- bare m-HfO$_2$(-111) with adsorbed WF$_6$, 0.76 intact molecules per nm²: RPA@PBEsol//r²SCAN+rVV10 (remark: not checked against measurements; at best metastable, as a reacted form is lower in r2SCAN+rVV10) E$_{ad}$ (negative values indicate attraction to the surface) -2.49 eV
- SiO$_2$ (#152), low-quartz structure, stretched by the same strain along both in-plane axes of (11-20), thickness free to change: DFT-PBEsol (remark: not checked against measurements; in r2SCAN an instability sets in before the peak; the crystal gives way abruptly) first-peak true stress of the perfect crystal in biaxial tension 40.2 GPa, nominal equibiaxial strain at the stress maximum 26 %